Computed values

compound  functional  remark  result
a single Mo adatom on Rh(111)  transition-state theory on RPBE with PBEsol's prefactor  the same calculation in r2SCAN+rVV10 missed its lab check on barriers  rate per path of hopping in the easiest direction (25 °C) 290000 s⁻¹; rate per path of hopping in the easiest direction (100 °C) 7.7e+06 s⁻¹; rate per path of hopping in the easiest direction (250 °C) 3.2e+08 s⁻¹; rate per path of hopping in the easiest direction (400 °C) 2.6e+09 s⁻¹
lone Ru adatom on the Pd-alloyed Mo(110) surface, with Pd in 25% of top-layer sites  transition-state theory on PBEsol with r2SCAN+rVV10's prefactor  not checked against measurements; the added element's arrangement is assumed  rate per path of hopping in the easiest direction (25 °C) 1.9e-09 s⁻¹; rate per path of hopping in the easiest direction (100 °C) 3.2e-05 s⁻¹; rate per path of hopping in the easiest direction (250 °C) 2.1 s⁻¹; rate per path of hopping in the easiest direction (400 °C) 960 s⁻¹
single Ru adatom on F-terminated Si(111) (one F per surface Si atom)  transition-state theory on rev-vdW-DF2  the same calculation in r2SCAN+rVV10 missed its lab check on barriers; it lies within the top layers, so is no ordinary adatom; an idealized termination; the prefactor is assumed, and may be tenfold off  rate per path of hopping in the easiest direction (25 °C) 2.8e-18 s⁻¹; rate per path of hopping in the easiest direction (100 °C) 4.4e-12 s⁻¹; rate per path of hopping in the easiest direction (250 °C) 5.6e-05 s⁻¹; rate per path of hopping in the easiest direction (400 °C) 0.51 s⁻¹
isolated Mo atom adsorbed on Ru(0001) covered by two pseudomorphic Rh overlayers  transition-state theory on RPBE with PBEsol's prefactor  not checked against measurements; the added element's arrangement is assumed  rate per path of hopping in the easiest direction (25 °C) 16000 s⁻¹; rate per path of hopping in the easiest direction (100 °C) 770000 s⁻¹; rate per path of hopping in the easiest direction (250 °C) 6.3e+07 s⁻¹; rate per path of hopping in the easiest direction (400 °C) 7.3e+08 s⁻¹
Ag monomer on W(110)  transition-state theory on RPBE with r2SCAN+rVV10's prefactor  the same calculation in r2SCAN+rVV10 missed its lab check on barriers; only a scale, as the barrier is under 3 kT  rate per path of hopping in the easiest direction (400 °C) 3.2e+10 s⁻¹
Ru monomer on a monolayer of Ni strained pseudomorphically to Co(0001)  transition-state theory on RPBE  not checked against measurements; the added element's arrangement is assumed  rate per path of hopping in the easiest direction (25 °C) 2.4e+10 s⁻¹; rate per path of hopping in the easiest direction (100 °C) 5.9e+10 s⁻¹
Bi monomer on Cu(111)  transition-state theory on r2SCAN+rVV10  this method missed its lab check on barriers; only a scale, as the barrier is under 3 kT  rate per path of hopping in the easiest direction (25 °C) 3e+11 s⁻¹; rate per path of hopping in the easiest direction (100 °C) 3.8e+11 s⁻¹; rate per path of hopping in the easiest direction (250 °C) 5.1e+11 s⁻¹; rate per path of hopping in the easiest direction (400 °C) 5.9e+11 s⁻¹
a single Cu adatom on Ta(110) with Ge in a quarter of its top layer  transition-state theory on r2SCAN+rVV10  not checked against measurements; a lower site may have been missed; the clean slab's structure differs between functionals; the added element's arrangement is assumed  rate per path of hopping in the easiest direction (25 °C) 9400 s⁻¹; rate per path of hopping in the easiest direction (100 °C) 500000 s⁻¹; rate per path of hopping in the easiest direction (250 °C) 4.7e+07 s⁻¹; rate per path of hopping in the easiest direction (400 °C) 5.8e+08 s⁻¹
single Rh atom adsorbed on clean NiAl(110)  transition-state theory on RPBE with r2SCAN+rVV10's prefactor  the same calculation in r2SCAN+rVV10 missed its lab check on barriers  rate per path of hopping in the easiest direction (25 °C) 150000 s⁻¹; rate per path of hopping in the easiest direction (100 °C) 4.3e+06 s⁻¹; rate per path of hopping in the easiest direction (250 °C) 2e+08 s⁻¹; rate per path of hopping in the easiest direction (400 °C) 1.7e+09 s⁻¹
single Nb atom adsorbed on clean TiN(100)  transition-state theory on RPBE with r2SCAN+rVV10's prefactor  the same calculation in r2SCAN+rVV10 missed its lab check on barriers; the program warned about an electronic state  rate per path of hopping in the easiest direction (25 °C) 5.3e+06 s⁻¹; rate per path of hopping in the easiest direction (100 °C) 7e+07 s⁻¹; rate per path of hopping in the easiest direction (250 °C) 1.4e+09 s⁻¹; rate per path of hopping in the easiest direction (400 °C) 7e+09 s⁻¹
a single Ru adatom on Ir(111) under 1.5% of biaxial compression  transition-state theory on PBEsol with r2SCAN+rVV10's prefactor  not checked against measurements  rate per path of hopping in the easiest direction (25 °C) 6e+07 s⁻¹; rate per path of hopping in the easiest direction (100 °C) 4.9e+08 s⁻¹; rate per path of hopping in the easiest direction (250 °C) 5.4e+09 s⁻¹; rate per path of hopping in the easiest direction (400 °C) 2e+10 s⁻¹
a single Pb adatom on monolayer MoS2  transition-state theory on PBEsol  the same calculation in r2SCAN+rVV10 missed its lab check on barriers; the prefactor is assumed, and may be tenfold off; only a scale, as the barrier is under 3 kT  rate per path of hopping in the easiest direction (100 °C) 5.7e+11 s⁻¹; rate per path of hopping in the easiest direction (250 °C) 1.7e+12 s⁻¹; rate per path of hopping in the easiest direction (400 °C) 3.3e+12 s⁻¹